r2SCAN gives tetragonal Ta4 V1 W5 (P4/mmm) a Re ε_r at 633 nm wavelength of -2.4 and an imaginary dielectric function ε_2(633 nm) of 17.
r2SCAN predicts that tetragonal Co2 Ga1 In1 Mn2 Ni2 (P-4m2) has a Re ε_r at 633 nm wavelength of -0.32 and an imaginary dielectric function ε_2(633 nm) of 23.
r2SCAN gives tetragonal Mg1 Mo1 Zr1 (P4/nmm) a Re ε_r at 633 nm wavelength of 0.90 and an imaginary dielectric function ε_2(633 nm) of 23.
r2SCAN gives CaMg3Ag4 (P4/mmm) a Re ε_r at 633 nm wavelength of -20 and an imaginary dielectric function ε_2(633 nm) of 8.8.
r2SCAN gives orthorhombic Al2 Hf3 Ir2 Ni1 Zn1 (Amm2) a Re ε_r at 633 nm wavelength of 1.8 and an imaginary dielectric function ε_2(633 nm) of 22.
r2SCAN gives orthorhombic B2 Cr1 Fe1 (Pmc21) a Re ε_r at 633 nm wavelength of 2.9 and an imaginary dielectric function ε_2(633 nm) of 25.
r2SCAN gives CaPt4Bi (F-43m) a Re ε_r at 633 nm wavelength of -8.3 and an imaginary dielectric function ε_2(633 nm) of 18.
r2SCAN gives HoPdTl (P-62m) a Re ε_r at 633 nm wavelength of 3.6 and an imaginary dielectric function ε_2(633 nm) of 18.
r2SCAN predicts that rhombohedral In4 Mg1 Ni2 (R-3m) has a Re ε_r at 633 nm wavelength of -6.5 and an imaginary dielectric function ε_2(633 nm) of 13.
r2SCAN gives Hf2Nb2Zn (I4/mmm) a Re ε_r at 633 nm wavelength of -0.34 and an imaginary dielectric function ε_2(633 nm) of 24.
r2SCAN predicts that Pd8Sb2As (C2/m) has a Re ε_r at 633 nm wavelength of -3.8 and an imaginary dielectric function ε_2(633 nm) of 16.
r2SCAN predicts that monoclinic niobium dioxide (C2) has a Re ε_r at 633 nm wavelength of 5.1 and an imaginary dielectric function ε_2(633 nm) of 4.1.
r2SCAN+rVV10 predicts that Sr2RhIrGe2 (Ibam) has a Re ε_r at 633 nm wavelength of 0.20 and an imaginary dielectric function ε_2(633 nm) of 16.
r2SCAN gives tetragonal Al1 Pt1 Rh1 Ti1 (I-4m2) a Re ε_r at 633 nm wavelength of 18 and an imaginary dielectric function ε_2(633 nm) of 25.
r2SCAN predicts that cubic Al12 La4 Rh1 (Im-3m) has a Re ε_r at 633 nm wavelength of -0.55 and an imaginary dielectric function ε_2(633 nm) of 27.
r2SCAN predicts that Mg5Ga2Sn (I4/mcm) has a Re ε_r at 633 nm wavelength of -10 and an imaginary dielectric function ε_2(633 nm) of 28.
r2SCAN gives tetragonal Ag1 Ti1 V1 (I4/mmm) a Re ε_r at 633 nm wavelength of -1.8 and an imaginary dielectric function ε_2(633 nm) of 23.
r2SCAN predicts that tetragonal Al4 Ga1 Pt3 Y2 (P-4m2) has a Re ε_r at 633 nm wavelength of -10 and an imaginary dielectric function ε_2(633 nm) of 14.
r2SCAN gives tetragonal Al1 Au4 Ba2 Sn3 (P-4m2) a Re ε_r at 633 nm wavelength of -2.2 and an imaginary dielectric function ε_2(633 nm) of 17.
r2SCAN gives tetragonal Ag1 Pt2 Sn1 (P4/mmm) a Re ε_r at 633 nm wavelength of -0.64 and an imaginary dielectric function ε_2(633 nm) of 20.
r2SCAN gives Zr3Co2Au3 (P-62m) a Re ε_r at 633 nm wavelength of -1.6 and an imaginary dielectric function ε_2(633 nm) of 22.
r2SCAN gives tetragonal Hf2 Mg1 Pd3 (P4/mmm) a Re ε_r at 633 nm wavelength of -7.3 and an imaginary dielectric function ε_2(633 nm) of 8.5.
r2SCAN gives orthorhombic C1 Ge1 Sb1 Sc4 (Cmcm) a Re ε_r at 633 nm wavelength of 9.7 and an imaginary dielectric function ε_2(633 nm) of 14.
r2SCAN gives monoclinic Al3 C3 Ti4 V2 (C2/c) a Re ε_r at 633 nm wavelength of 5.9 and an imaginary dielectric function ε_2(633 nm) of 17.
r2SCAN predicts that tetragonal Hf1 Ru2 Sc1 (P4/mmm) has a Re ε_r at 633 nm wavelength of 7.2 and an imaginary dielectric function ε_2(633 nm) of 19.
r2SCAN gives HfZrS (C2/m) a Re ε_r at 633 nm wavelength of 4.4 and an imaginary dielectric function ε_2(633 nm) of 17.
r2SCAN gives trigonal Pt2 Ru1 Sc3 (P-3m1) a Re ε_r at 633 nm wavelength of -4.0 and an imaginary dielectric function ε_2(633 nm) of 8.7.
r2SCAN predicts that trigonal Al7 Ga4 Zn1 (P-3m1) has a Re ε_r at 633 nm wavelength of -58 and an imaginary dielectric function ε_2(633 nm) of 25.
r2SCAN gives orthorhombic B4 Sc1 W3 (Pmm2) a Re ε_r at 633 nm wavelength of 4.1 and an imaginary dielectric function ε_2(633 nm) of 31.
r2SCAN gives tetragonal Au2 La2 Sr1 (P4/mbm) a Re ε_r at 633 nm wavelength of -9.2 and an imaginary dielectric function ε_2(633 nm) of 14.
r2SCAN predicts that rhombohedral Al1 Au6 Sr1 (R-3m) has a Re ε_r at 633 nm wavelength of -9.0 and an imaginary dielectric function ε_2(633 nm) of 22.
r2SCAN predicts that Ca3Ir2As4 (C2/m) has a Re ε_r at 633 nm wavelength of 0.51 and an imaginary dielectric function ε_2(633 nm) of 13.